First-principles data

r2SCAN+rVV10 predicts that LaY2Bi2 [P4/mbm] has a magnitude of ms(Y) with SOC of 0.22 Bohr magnetons. r2SCAN meta-GGA predicts that tetragonal Ti5FeIr4 [P4/mmm, No. 123] has a magnitude of ms(Fe) with SOC of 1.71 Bohr magnetons and a net spin moment with SOC of 0.71 μB per formula unit. r2SCAN+U predicts that monoclinic Cu2Pt3O8 [C2/m, No. 12] has a magnitude of ms(Cu) with SOC of 0.67 Bohr magnetons. r2SCAN meta-GGA predicts that triclinic NpMoO4(OH)2 [P-1, No. 2] has a magnitude of ms(Np) with SOC of 2.33 Bohr magnetons and a net spin moment with SOC of 2.87 μB per formula unit. r2SCAN+U predicts that monoclinic CuSnTeO6 [C2/c, No. 15] has a magnitude of ms(Cu) with SOC of 0.76 Bohr magnetons. r2SCAN meta-GGA predicts that Cs4AmO5 [I4] has a magnitude of ms(Am) with SOC of 2.76 Bohr magnetons. r2SCAN+rVV10 gives trigonal NaMgNpBr6 [P-31c, No. 163] a magnitude of ms(Np) with SOC of 3.63 Bohr magnetons and a net spin moment with SOC of 3.88 μB per formula unit. r2SCAN meta-GGA predicts that rhombohedral K3Tl3MnO8 [R-3m, No. 166] has a magnitude of ms(Mn) with SOC of 2.61 Bohr magnetons. r2SCAN meta-GGA predicts that Ra2ZnPuO6 [Fm-3m] has a magnitude of ms(Pu) with SOC of 1.89 Bohr magnetons. r2SCAN+rVV10 predicts that AuGa4S7 [Pmn21] has a magnitude of ms(Au) with SOC of 0.16 Bohr magnetons. r2SCAN meta-GGA predicts that Am4S7 [P-42m] has a magnitude of ms(Am) with SOC of 5.73 Bohr magnetons, a magnitude of ms(S) with SOC of 0.15 Bohr magnetons and a net spin moment with SOC of 23.38 μB per formula unit. r2SCAN meta-GGA gives monoclinic LiSr2OsN4 [P2_1/m, No. 11] a magnitude of ms(Os) with SOC of 0.23 Bohr magnetons. r2SCAN meta-GGA gives cubic Co7Ir [Fm-3m, No. 225] a magnitude of ms(Co) with SOC of 2.01 Bohr magnetons, a magnitude of ms(Ir) with SOC of 0.80 Bohr magnetons and a net spin moment with SOC of 14.20 μB per formula unit. r2SCAN+U predicts that monoclinic Ag2FeTeO6 [P2_1/c, No. 14] has a magnitude of ms(Ag) with SOC of 0.24 Bohr magnetons, a magnitude of ms(Fe) with SOC of 3.95 Bohr magnetons and a net spin moment with SOC of 0.98 μB per formula unit. r2SCAN meta-GGA gives tetragonal Zr5Co2Bi [I4/mcm, No. 140] a magnitude of ms(Co) with SOC of 0.39 Bohr magnetons. r2SCAN+rVV10 gives monoclinic Rb3YU2S6 [C2/m, No. 12] a magnitude of ms(U) with SOC of 2.43 Bohr magnetons and a net spin moment with SOC of 5.77 μB per formula unit. r2SCAN+U predicts that orthorhombic PbCuTe2O7 [Pbcm, No. 57] has a magnitude of ms(Cu) with SOC of 0.71 Bohr magnetons. r2SCAN meta-GGA predicts that tetragonal Hf3Fe2Zn [P4/mmm, No. 123] has a magnitude of ms(Fe) with SOC of 1.42 Bohr magnetons. r2SCAN+rVV10 predicts that rhombohedral CrAt3 [R-3, No. 148] has a magnitude of ms(Cr) with SOC of 3.35 Bohr magnetons and a net spin moment with SOC of 3.17 μB per formula unit. r2SCAN+rVV10 gives tetragonal CeAuSb2 [P4/nmm, No. 129] a magnitude of ms(Ce) with SOC of 0.91 Bohr magnetons. r2SCAN meta-GGA gives tetragonal GdOs2GeSi [I4mm, No. 107] a magnitude of ms(Gd) with SOC of 7.08 Bohr magnetons and a net spin moment with SOC of 7.21 μB per formula unit. r2SCAN+rVV10 gives monoclinic C10H11Cl5N2Re [P2_1/m, No. 11] a magnitude of ms(Re) with SOC of 1.51 Bohr magnetons. r2SCAN meta-GGA predicts that tetragonal Ti3TaCo2 [P4/mmm, No. 123] has a magnitude of ms(Co) with SOC of 1.39 Bohr magnetons and a net spin moment with SOC of 1.70 μB per formula unit. r2SCAN+U gives trigonal NaBaNpCl6 [P-31c, No. 163] a magnitude of ms(Np) with SOC of 3.58 Bohr magnetons and a net spin moment with SOC of 3.88 μB per formula unit. r2SCAN+rVV10 predicts that orthorhombic Sr2ScBi2 [Ibam, No. 72] has a magnitude of ms(Sc) with SOC of 0.59 Bohr magnetons. r2SCAN+U+rVV10 gives alpha-CoI2 [P-3m1] a magnitude of ms(Co) with SOC of 2.62 Bohr magnetons. r2SCAN+rVV10 predicts that tetragonal Tl9NpTe6 [I4/m, No. 87] has a magnitude of ms(Np) with SOC of 3.70 Bohr magnetons and a net spin moment with SOC of 3.87 μB per formula unit. r2SCAN meta-GGA gives Na5IrO6 [C2/m] a magnitude of ms(Ir) with SOC of 0.72 Bohr magnetons and a net spin moment with SOC of 1.87 μB per formula unit. r2SCAN meta-GGA gives rhombohedral Zr3TaCo8 [R3m, No. 160] a magnitude of ms(Co) with SOC of 1.40 Bohr magnetons and a net spin moment with SOC of 8.87 μB per formula unit. r2SCAN+U predicts that FeTaO4 [Cmm2] has a magnitude of ms(Fe) with SOC of 4.00 Bohr magnetons and a net spin moment with SOC of 1.67 μB per formula unit. r2SCAN+rVV10 predicts that tetragonal TlPb2Cl6 [P4_2/mnm, No. 136] has a magnitude of ms(Tl) with SOC of 0.21 Bohr magnetons. r2SCAN+rVV10 gives trigonal CaInNpCl6 [P-31c, No. 163] a magnitude of ms(Np) with SOC of 3.55 Bohr magnetons and a net spin moment with SOC of 3.87 μB per formula unit.